formula & space group & system & theory & result \\
\hline
YZrInGa & P4mm, tetragonal & keeping the ScZrInGa lattice & r²SCAN & (ρλ)_c 23.42 10⁻¹⁶ Ω m² \\
YZnAs & P-6m2, hexagonal & - & GGA-PBEsol & (ρλ)_c 59.12 10⁻¹⁶ Ω m²; ν (Hill average) 0.289; longitudinal wave velocity of the polycrystalline aggregate 4.578 km/s; transverse elastic wave velocity in the polycrystal 2.495 km/s; elastic Debye temperature θ$_{D}$ 308.8 K \\
Zr$_{2}$Ga & P6$_{3}$/mmc, hexagonal & - & r2SCAN+D3(BJ) & (ρλ)_c 6.906 10⁻¹⁶ Ω m² \\
Ta$_{5}$Zn & P-62m, hexagonal & - & r²SCAN & (ρλ)_c 9.223 10⁻¹⁶ Ω m² \\
MgLaNi$_{2}$As$_{2}$ & P-3m1, trigonal & - & r²SCAN & (ρλ)_c 15.28 10⁻¹⁶ Ω m² \\
Ti$_{4}$AuCu & P4/mmm, tetragonal & - & r²SCAN & (ρλ)_c 32.57 10⁻¹⁶ Ω m² \\
ZrPS & P4/nmm, tetragonal & - & GGA-PBEsol & (ρλ)_c 49.83 10⁻¹⁶ Ω m² \\
YRu2Ga2C & P4/mmm & - & r²SCAN & (ρλ)_c 12.81 10⁻¹⁶ Ω m² \\
TiNbC & R-3m & - & r²SCAN & (ρλ)_c 21.94 10⁻¹⁶ Ω m² \\
GaGe$_{5}$ & P-3m1, trigonal & - & r²SCAN & (ρλ)_c 6.531 10⁻¹⁶ Ω m² \\
Sc3S2 & R-3m & -1.2% uniaxial strain along [0001] & GGA-PBEsol & (ρλ)_c 17.78 10⁻¹⁶ Ω m²; E$_{strain}$ 0.971 meV atom⁻¹; σ (uniaxial, tension positive) -1.340 GPa \\
Ta$_{2}$WC$_{2}$Si & I4mm, tetragonal & - & r²SCAN & (ρλ)_c 104.1 10⁻¹⁶ Ω m² \\
YAuSi & P6$_{3}$mc, hexagonal & - & GGA-PBEsol & (ρλ)_c 22.81 10⁻¹⁶ Ω m² \\
Ca$_{2}$MgAl$_{3}$ & R-3m, rhombohedral & - & r²SCAN & (ρλ)_c 15.37 10⁻¹⁶ Ω m² \\
CuSn$_{2}$Sb & R-3m, rhombohedral & keeping the AuSn$_{2}$Sb lattice & r²SCAN & (ρλ)_c 8.544 10⁻¹⁶ Ω m² \\
YAu$_{2}$In$_{2}$ & I4/mmm, tetragonal & - & r²SCAN & (ρλ)_c 19.41 10⁻¹⁶ Ω m² \\
BaNiIn & P6$_{3}$/mmc, hexagonal & - & r²SCAN & (ρλ)_c 20.79 10⁻¹⁶ Ω m² \\
LaAuGa$_{3}$ & I4mm, tetragonal & - & r²SCAN & (ρλ)_c 23.89 10⁻¹⁶ Ω m² \\
BaTa$_{2}$P$_{2}$ & I4/mmm, tetragonal & keeping the BaV$_{2}$P$_{2}$ lattice & r²SCAN & (ρλ)_c 32.16 10⁻¹⁶ Ω m² \\
V$_{2}$Cu$_{2}$C & R-3m, rhombohedral & - & r²SCAN & (ρλ)_c 11.81 10⁻¹⁶ Ω m² \\
Au$_{2}$ZnGa$_{2}$ & P-3m1, trigonal & keeping the Pt$_{2}$ZnGa$_{2}$ lattice & r²SCAN & (ρλ)_c 11.04 10⁻¹⁶ Ω m² \\
SrZnSi3 & I4mm & - & GGA-PBEsol & (ρλ)_c 55.49 10⁻¹⁶ Ω m² \\
Ti$_{3}$Mo$_{2}$Pd & P4/mmm, tetragonal & - & r²SCAN & (ρλ)_c 13.70 10⁻¹⁶ Ω m² \\
Nb$_{5}$In & P-62m, hexagonal & - & GGA-PBEsol & (ρλ)_c 9.287 10⁻¹⁶ Ω m² \\